Calculated properties

## Si(100)-(2×1) slab fully Cl-capped at the dimers, one Cl per dimer atom, etch step (*Si)SiCl3 + HCl(g) → *SiH + SiCl4(g) (HCl breaking the last Si-Si back bond; once the site has reacted with 2 HCl), 1.18 nm² cell
HSE06-D3(BJ)//r²SCAN+rVV10 results
remark: r2SCAN+rVV10 missed its lab check on barriers; a higher saddle may lie on the way; a lower path may exist; includes the strain of a crowded layer; other bonds change too
activation barrier (from the adsorbed state): 1.79 eV
transition-state energy (relative to the separated reactants): 1.62 eV
reverse barrier (from the adsorbed products): 3.40 eV
overall barrier (largest rise from any state to a later one, desorption included): 1.81 eV

## silanol-terminated SiO2(101) in the α-cristobalite structure, α_OH = 4.9 OH/nm² (single silanols only), reaction O-HfBr3* + NH3 → O-HfBr2(NH2)* + HBr (co-reactant's ligand exchange; following O-H* + HfBr4 → O-HfBr3* + HBr; the grafted Hf is bonded to one O and one OH of the surface), 1.63 nm² cell
rev-vdW-DF2//r²SCAN+rVV10 results
remark: r2SCAN+rVV10 missed its lab check on barriers
activation barrier (from the adsorbed state): 1.75 eV
transition-state energy (relative to the separated reactants): 0.61 eV
reverse barrier (from the adsorbed products): 0.27 eV
overall barrier (largest rise from any state to a later one, desorption included): 2.00 eV

## amorphous TiO2 surface bearing 4.1 OH groups per nm², reaction C4H9S* → C4H8 + S* + H* at a full inhibitor layer of butanethiol (bound by BuSH + OH* → C4H9S* + H2O; 2.7 per nm²), 1.46 nm² cell
optB88-vdW//r²SCAN+rVV10 results
remark: r2SCAN+rVV10 missed its lab check on layers' densities and losses; one patch of a glass that a learned potential made
activation barrier: 2.00 eV

## Si0.5Ge0.5(100)-(2×1) with one H per dimer atom, etch step (*Ge)(*Si)SiF2 + HF(g) + H2O(g) → (*Si)SiF3 + *GeH + H2O(g) (HF breaking the Si-Ge back bond, with H2O as the proton's relay; once the site has reacted with 1 HF), at a site where one Si atom starts bonded to F at 1.60, F at 1.60, Si at 2.35, Ge at 2.38 Å, 1.22 nm² cell
r²SCAN+rVV10 results
remark: this method missed its lab check on barriers; a lower path may exist; one random arrangement of the alloy
activation barrier (from the adsorbed state): 1.06 eV
transition-state energy (relative to the separated reactants): 0.21 eV
reverse barrier (from the adsorbed products): 1.40 eV

## aminated m-HfO2(001) (3.8 bridging NH2/nm², 3.8 bridging OH/nm²), etch step *Hf + *NH2 + HCl(g) + H2O(g) → *Hf-Cl + H2O(g) + NH3(g) (HCl turning NH2 into NH3, with H2O as the proton's relay), 1.06 nm² cell
rev-vdW-DF2//r²SCAN+rVV10 results
remark: not checked against measurements; a barrierless path may exist; a lower path may exist; the barrier may be largely the molecule's release from another site; the surface is metastable, as it has a lower form
activation barrier (from the adsorbed state): 0.41 eV
transition-state energy (relative to the separated reactants): -0.58 eV
reverse barrier (from the adsorbed products): 1.04 eV

## amorphous-phase Zn2SiO4, reaction Si-O + H2O → Si-OH + H-O of one molecule with one Si-O bond, at one 1.65 Å bond picked as typical, with the attacked Si bonded to 4 O, and the leaving O to 1 Si and 2 Zn at angles of 117° and 134° to the bond
r²SCAN on r²SCAN+rVV10 geometries results
remark: barely checked against measurements; a learned potential made the glass; other bonds change too; probably about 0.2 eV too low, to judge by coupled cluster on molecules; the search is unsure in glasses with a metal; the highest of 2 saddles; includes the molecule's move from another atom, where it may react more easily
activation barrier (from the molecule's lowest state beside the bond): 2.18 eV

## β-Si3N4(0001) with a NH2 coverage of 6.0 nm⁻² and a NH coverage of 6.0 nm⁻², etch step (*N)2SiF2 + CH2F2(g) → (*N)SiF3 + *N(CH2F) (CH2F2 breaking the Si-N back bond; once the site has reacted with 1 HF; the site also has a dative bond to *NH2), 1.50 nm² cell
HSE06-D3(BJ)//r²SCAN+rVV10 results
remark: r2SCAN+rVV10 missed its lab check on barriers
activation barrier (from the adsorbed state): 3.17 eV
transition-state energy (relative to the separated reactants): 2.82 eV
reverse barrier: 2.77 eV

## hydroxylated α-Al2O3(0001) with 15.3 bridging OH/nm², reaction O-H* + O-Mg(C5H5)* → (O)2Mg* + CpH (later ligand exchange; following O-H* + MgCp2 → O-Mg(C5H5)* + CpH; the grafted Mg is bonded to one O and two OH of the surface), 1.37 nm² cell
rev-vdW-DF2//r²SCAN+rVV10 results
remark: r2SCAN+rVV10 missed its lab check on barriers
activation barrier: 0.74 eV
reverse barrier (from the adsorbed products): 0.08 eV
overall barrier (largest rise from any state to a later one, desorption included): 1.45 eV